At the r²SCAN on HSE06 geometries level, a Ti interstitial defect in cubic gallium(III) arsenide (charge +1, spin 3/2, about Td symmetry, nucleus: As with 4 Ga at 2.39 to 2.46 Å, 5.02 Å from the atom with the most spin, mean of 4 alike) (remark: the isotropic part lacks core polarization; in a test radical the isotropic part was over 25% off the all-electron value) shows an isotropic part of the ⁷⁵As hyperfine interaction of 9.70 MHz and a b(⁷⁵As) (anisotropic hf term, A∥ = a + 2b) of -0.72 MHz.